First-principles data

1. Ru2Ga3 [I4/mmm]: r2SCAN+D3(BJ)-ATM+SOC DOS near E$_F$ (about ±0.2 eV) 0.336 states/eV per atom
2. 211 MAX phase Nb$_2$AlC: TM DOS near E$_F$ (about ±0.2 eV) 0.394 states/eV per atom
3. SrNiAuAg [R3m, rhombohedral]: DFT (PBEsol) DOS near E$_F$ (about ±0.2 eV) 0.501 states/eV per atom, mean Fermi speed 5.460 10⁵ m/s, G$_{VRH}$ 23.36 GPa, VRH-averaged elastic modulus E 61.63 GPa, C$_{11}$ 122.3 GPa, C$_{12}$ 51.21 GPa
4. TiAl$_2$ [Cmmm, orthorhombic], -2% equibiaxial strain in (100): r2SCAN+D3(BJ)-ATM DOS near E$_F$ (about ±0.2 eV) 0.407 states/eV per atom, ΔE vs. the undeformed cell 10.13 meV per atom, average in-plane stress (σ$_{xx}$ + σ$_{yy}$)/2 (tensile > 0) -5.393 GPa
5. Hf$_3$SSe$_4$Te [P3m1, trigonal], +0.5% [11$\bar{2}$0] uniaxial strain: LAK DOS near E$_F$ (about ±0.2 eV) 0.138 states/eV per atom
6. Y$_2$Rh$_3$Zn [R$\bar{3}$m, rhombohedral]: DFT (PBEsol) DOS near E$_F$ (about ±0.2 eV) 0.582 states/eV per atom, G$_{VRH}$ 50.24 GPa, VRH-averaged elastic modulus E 135.2 GPa, C$_{11}$ 230.7 GPa, C$_{12}$ 92.56 GPa, C$_{13}$ 105.0 GPa
7. CuAl$_2$Se$_4$ [I$\bar{4}$2m, tetragonal]: hybrid DFT (HSE06) DOS near E$_F$ (about ±0.2 eV) 0.404 states/eV per atom
8. Hf2NbTiN4 [Pmm2]: DFT (r2SCAN) DOS near E$_F$ (about ±0.2 eV) 0.345 states/eV per atom
9. PdIn [P63/mmc], on the lattice of AuIn: DFT (LDA) DOS near E$_F$ (about ±0.2 eV) 0.378 states/eV per atom, mean Fermi speed 8.421 10⁵ m/s
10. AuAg$_2$Zn [P4/mmm, tetragonal], constrained to the AuCu$_2$Zn lattice: MN12-SX DOS near E$_F$ (about ±0.2 eV) 0.215 states/eV per atom, mean Fermi speed 13.30 10⁵ m/s
11. ScHfZnIn [P4mm, tetragonal]: HISS DOS near E$_F$ (about ±0.2 eV) 0.474 states/eV per atom, mean Fermi speed 3.376 10⁵ m/s
12. Co$_2$NiAl [P4/mmm, tetragonal], at 6 GPa: revTPSS DOS near E$_F$ (about ±0.2 eV) 1.003 states/eV per atom, mean Fermi speed 1.987 10⁵ m/s, spin polarisation near the Fermi level -75.63 %, largest atomic spin magnetic moment 1.391 μB
13. Nb$_3$Te$_2$ [I4/mmm, tetragonal], -2% equibiaxial strain in (001): MN15-L DOS near E$_F$ (about ±0.2 eV) 0.426 states/eV per atom
14. VSi [P213], on the lattice of CrSi: MS1 DOS near E$_F$ (about ±0.2 eV) 0.406 states/eV per atom
15. ZrPt$_2$Se$_6$ [P$\bar{3}$m1, trigonal], at 8 GPa: HSE06+D3(BJ) DOS near E$_F$ (about ±0.2 eV) 0.113 states/eV per atom
16. Y$_3$Zn$_2$Ga [P4/mmm, tetragonal]: DFT (LDA) DOS near E$_F$ (about ±0.2 eV) 0.908 states/eV per atom
17. Ta$_2$PtPd [Amm2, orthorhombic], constrained to the Zr$_2$PtPd lattice: optB88-vdW DOS near E$_F$ (about ±0.2 eV) 1.296 states/eV per atom, mean Fermi speed 2.249 10⁵ m/s
18. LiS8 [P-1]: HISS DOS near E$_F$ (about ±0.2 eV) 0.224 states/eV per atom
19. LaZn$_2$InGe [Imm2, orthorhombic]: hybrid DFT (HSE06) DOS near E$_F$ (about ±0.2 eV) 0.307 states/eV per atom
20. BaLaAu2Sn2 [P-3m1], +1% uniaxial strain along [0001]: DFT (PBEsol) DOS near E$_F$ (about ±0.2 eV) 0.462 states/eV per atom, ΔE vs. the undeformed cell 0.228 meV per atom, uniaxial stress (tension positive) 0.379 GPa
21. Ti$_2$HfSn [Cmcm, orthorhombic]: hybrid DFT (HSE06) DOS near E$_F$ (about ±0.2 eV) 0.360 states/eV per atom
22. Sc$_2$SiS [R$\bar{3}$m, rhombohedral]: MS-B86bl DOS near E$_F$ (about ±0.2 eV) 0.280 states/eV per atom, mean Fermi speed 4.765 10⁵ m/s
23. Ca$_3$ZnAl$_3$Cd$_2$ [P$\bar{6}$2m, hexagonal]: DFT (PBEsol) DOS near E$_F$ (about ±0.2 eV) 0.411 states/eV per atom, G$_{VRH}$ 35.10 GPa, VRH-averaged elastic modulus E 85.51 GPa, C$_{11}$ 84.48 GPa, C$_{12}$ 32.40 GPa, C$_{13}$ 31.23 GPa
24. HfTiRu2 [Fm-3m], +2.4% biaxial strain in the (001) plane: rSCAN DOS near E$_F$ (about ±0.2 eV) 0.202 states/eV per atom, mean Fermi speed 4.595 10⁵ m/s
25. Ag$_2$CdPbS$_2$Se$_2$ [Fmm2, orthorhombic]: DFT (r2SCAN) DOS near E$_F$ (about ±0.2 eV) 0.091 states/eV per atom
26. YPdZnGe$_2$ [I$\bar{4}$m2, tetragonal], constrained to the YPdZnSi$_2$ lattice: DFT (LDA) DOS near E$_F$ (about ±0.2 eV) 0.189 states/eV per atom
27. V$_2$Ga [I4/mmm, tetragonal]: hybrid DFT (HSE06) DOS near E$_F$ (about ±0.2 eV) 0.475 states/eV per atom, mean Fermi speed 4.730 10⁵ m/s, G$_{VRH}$ 103.6 GPa, VRH-averaged elastic modulus E 259.4 GPa, C$_{11}$ 289.5 GPa, C$_{12}$ 148.3 GPa
28. SnGeC6 [P3m1]: DFT (r2SCAN) DOS near E$_F$ (about ±0.2 eV) 0.154 states/eV per atom
29. Ta$_5$V [P4/mmm, tetragonal]: HISS DOS near E$_F$ (about ±0.2 eV) 1.021 states/eV per atom
30. NiSn [P6$_3$/mmc, hexagonal], constrained to the AuSn lattice: hybrid DFT (HSE06) DOS near E$_F$ (about ±0.2 eV) 0.507 states/eV per atom, spin polarisation near the Fermi level -6.95 %, largest atomic spin magnetic moment 0.330 μB
31. Ti$_2$PtPdGa$_2$ [P$\bar{6}$m2, hexagonal], at 16 GPa: hybrid DFT (HSE06) DOS near E$_F$ (about ±0.2 eV) 0.380 states/eV per atom
32. Ni$_3$ZnC [Pm$\bar{3}$m, cubic], +0.8% equibiaxial strain in (001): DFT (PBEsol) DOS near E$_F$ (about ±0.2 eV) 0.950 states/eV per atom, ΔE vs. the undeformed cell 1.793 meV per atom, average in-plane stress (σ$_{xx}$ + σ$_{yy}$)/2 (tensile > 0) 3.400 GPa